Simulation summary

Formula	Case	Theory	Remark	Initial-state O 1s binding energy relative to the average for oxygen in the defect-free film [eV]	O 1s binding energy shift in the initial-state approximation, relative to the same atom without the defect [eV]
amorphous InGaZnO4 of low density (5.53 g/cm³)	O atom (bonded to 1 In, 1 Ga and 1 Zn; 3.35 Å from the defect) at interstitial H (charge +1; as a hydroxyl; nearest metals In at 2.6 Å, Ga at 2.6 Å, In at 3.0 Å, Ga at 3.0 Å and Zn at 3.5 Å)	r2SCAN	not checked against measurements; a learned potential made the glass; includes a lasting rearrangement of the glass; without the cell's charged background, about 0.2 eV higher per unit of positive charge; with the core hole its sign may differ	-0.40	-0.01